DFT results

Ba2CuHgS4 (P4/mmm) by r2SCAN (remark: doubtful) => near-Fermi-level density of states (DOS, window half-width ≈ 0.4 eV) 0.114 states/eV per atom
TaMoN2 (P-6m2), Nb at the Ta position, site fraction 1/9 by PBE => near-Fermi-level density of states (DOS, window half-width ≈ 0.4 eV) 0.427 states/eV per atom
InTi2N MAX phase, C at the N position, doped with 25% carbon by LDA => near-Fermi-level density of states (DOS, window half-width ≈ 0.4 eV) 0.498 states/eV per atom
Hf5CN4 (I4/m) by r2SCAN => near-Fermi-level density of states (DOS, window half-width ≈ 0.4 eV) 0.260 states/eV per atom
Ga3PAsSb (P3m1) by PW91 => near-Fermi-level density of states (DOS, window half-width ≈ 0.4 eV) 0.044 states/eV per atom
HfZrBr3Cl3 (P31m), Se at the Cl position, doped with 16.7% selenium by rev-vdW-DF2 => near-Fermi-level density of states (DOS, window half-width ≈ 0.4 eV) 0.131 states/eV per atom
Ta2NbC3 (P-3m1) by PBE => near-Fermi-level density of states (DOS, window half-width ≈ 0.4 eV) 0.317 states/eV per atom
TaSe2, two-dimensional crystal by PBEsol (remark: doubtful) => near-Fermi-level density of states (DOS, window half-width ≈ 0.4 eV) 0.647 states/eV per atom
NbWS2Se2 (P3m1), neutral missing S atom (next to 3 Nb), supercell size: 24 atoms by GFN1-xTB (tight binding) => near-Fermi-level density of states (DOS, window half-width ≈ 0.4 eV) 0.439 states/eV per atom
SnSi5C4Ge2 (P3m1), Ga substituting for Si (site 3 of 5), 20% Ga by PBE+D3(BJ) => near-Fermi-level density of states (DOS, window half-width ≈ 0.4 eV) 0.112 states/eV per atom
Hf2Si2PI (P4mm) by r2SCAN => near-Fermi-level density of states (DOS, window half-width ≈ 0.4 eV) 0.227 states/eV per atom
FeB-type HfSi (Pnma), neutral Si vacancy, 32-atom cell by PBEsol => near-Fermi-level density of states (DOS, window half-width ≈ 0.4 eV) 0.406 states/eV per atom
corundum V2O3, neutral missing O atom, supercell size: 40 atoms by r2SCAN => near-Fermi-level density of states (DOS, window half-width ≈ 0.4 eV) 0.534 states/eV per atom, spin polarisation of the electronic states near the Fermi level 61.96 %, net spin magnetisation per cell 29.77 μ_B, maximum site-projected spin moment 1.492 μ_B
NbW3S4Se4, two-dimensional crystal by r2SCAN => near-Fermi-level density of states (DOS, window half-width ≈ 0.4 eV) 0.348 states/eV per atom
W2Mo2SeTe7 (Pm), neutral Te on the W site (next to 2 Mo and 6 Te), supercell size: 24 atoms by r²SCAN+rVV10 => near-Fermi-level density of states (DOS, window half-width ≈ 0.4 eV) 0.342 states/eV per atom
PdTaNbSe6 (Cm), As at the Se position (site 1 of 6), site fraction 1/30 by rVV10 => near-Fermi-level density of states (DOS, window half-width ≈ 0.4 eV) 0.263 states/eV per atom
alpha-Ti (P63/mmc), neutral O at an interstitial site, supercell size: 36 atoms by PBEsol => near-Fermi-level density of states (DOS, window half-width ≈ 0.4 eV) 1.218 states/eV per atom
Ni4GeSi3 (R3), As at the Ge position, site fraction 1/4 by r2SCAN => near-Fermi-level density of states (DOS, window half-width ≈ 0.4 eV) 0.359 states/eV per atom
Ti5Ge3 (P63/mcm), neutral C interstitial, 32-atom cell by PW91 => near-Fermi-level density of states (DOS, window half-width ≈ 0.4 eV) 0.694 states/eV per atom
BaCaCd4Sb4 (P2/m), Ga at the Cd position (7-fold site), doped with 25% gallium by rSCAN => near-Fermi-level density of states (DOS, window half-width ≈ 0.4 eV) 0.178 states/eV per atom
Hf2TiCN2 (I4/mmm), neutral C on the N site, supercell size: 30 atoms by r2SCAN => near-Fermi-level density of states (DOS, window half-width ≈ 0.4 eV) 0.247 states/eV per atom
B20 NiSi (P213), neutral N interstitial, 32-atom cell by r2SCAN => near-Fermi-level density of states (DOS, window half-width ≈ 0.4 eV) 0.308 states/eV per atom
HfCoB (P-62m) by LDA (remark: doubtful: the average over energy may be far from the value at the Fermi level itself, and can even change the other way) => near-Fermi-level density of states (DOS, window half-width ≈ 0.4 eV) 0.431 states/eV per atom
TaNbS4 (P-6m2) by LDA (remark: doubtful) => near-Fermi-level density of states (DOS, window half-width ≈ 0.4 eV) 0.654 states/eV per atom
V2CoNi3Sn2 (Pn-3m) by WC => near-Fermi-level density of states (DOS, window half-width ≈ 0.4 eV) 1.235 states/eV per atom, spin polarisation of the electronic states near the Fermi level 22.61 %, maximum site-projected spin moment 0.792 μ_B
Re2Ru3Pd3 (P-1), Fe at the Ru position (next to 5 Pd, 3 Re and 4 Ru), site fraction 1/12 by PBE => near-Fermi-level density of states (DOS, window half-width ≈ 0.4 eV) 1.085 states/eV per atom, spin polarisation of the electronic states near the Fermi level -0.72 %, net spin magnetisation per cell 2.204 μ_B, maximum site-projected spin moment 2.523 μ_B
Cd4S3Te (R-3m), In at the Cd position (next to 6 S), site fraction 1/16 by r2SCAN => near-Fermi-level density of states (DOS, window half-width ≈ 0.4 eV) 0.102 states/eV per atom
C40 TaSi2 (P6422), Ge at the Si position, doped with 16.7% germanium by PBEsol => near-Fermi-level density of states (DOS, window half-width ≈ 0.4 eV) 0.301 states/eV per atom
HfZr2TiN2 (Amm2), neutral missing Ti atom, supercell size: 24 atoms by PBE => near-Fermi-level density of states (DOS, window half-width ≈ 0.4 eV) 0.600 states/eV per atom
NbWS4 (P-6m2), Ta at the Nb position, site fraction 1/4 by GFN1-xTB (tight binding) => near-Fermi-level density of states (DOS, window half-width ≈ 0.4 eV) 0.469 states/eV per atom
ZrGaH3 (C2/c), F at the H position (next to 2 Ga, 2 H and 1 Zr), site fraction 1/18 by LDA => near-Fermi-level density of states (DOS, window half-width ≈ 0.4 eV) 0.203 states/eV per atom
hP12-WB2 (P63/mmc), Cl substituting for B (site 3 of 3), 4.17% Cl by PBE => near-Fermi-level density of states (DOS, window half-width ≈ 0.4 eV) 0.319 states/eV per atom